Calculated properties

| Compound | System | Theory | Remark | Ge-Cl distance at the transition state (a bond that the reaction forms, shorter of two) [Å] | Ge-Cl distance at the transition state (a bond that the reaction forms, longer of two) [Å] | TS bond distance of the Cl–Cl bond cleaved in the reaction [Å] | TS bond distance of the Ge–Ge bond cleaved in the reaction [Å] |
|---|---|---|---|---|---|---|---|
| Cl-terminated Si₀.₅Ge₀.₅(100)-(2×1) with one Cl per dimer atom | etch step (*Ge)(*Si)GeCl2 + Cl2(g) → (*Si)GeCl3 + *GeCl (Cl2 breaking the Ge-Ge back bond; once the site has reacted with 1 Cl2), at the Ge that starts bonded to Cl at 2.18, Cl at 2.27, Si at 2.44 and Ge at 2.52 Å, whose 2.52 Å bond breaks, 1.22 nm² cell | r²SCAN+rVV10 | includes the strain of a crowded layer; one random arrangement of the alloy | 2.99 | 4.46 | 2.09 | 2.73 |